First-principles data

formula	case	functional	remark	result
reaction HBr* → Br* + H* on Si-terminated C54-TiSi2(111) precovered with 18.4 Si per nm²	cell cross-section 1.36 nm^2	harmonic transition-state theory on RPBE//rev-vdW-DF2	the surface itself rearranges; the layer rearranges into a lower form than its reference; an adsorbed state may be short-lived; the layer is metastable; a lower path, on which other bonds change too, may exist	log10(kf/s⁻¹) at 200 °C 8.6; log10(kf/s⁻¹) at 300 °C 9.2; log10(kf/s⁻¹) at 400 °C 9.6; log10(k_rev/s⁻¹) at 300 °C, per site at unit coverages -5.9
clean (110) facet of Mo	inhibitor layer of pentanenitrile (bound by BuCN → C5H8N* + ½ H2), simulation cell cross-section 1.54 nm²	rev-vdW-DF2//r2SCAN+rVV10	r2SCAN+rVV10 missed its lab check on layers' densities and losses	saturation coverage, until sites run out or further molecules gain over 2.0 eV less than the first 2.6 molecules per nm²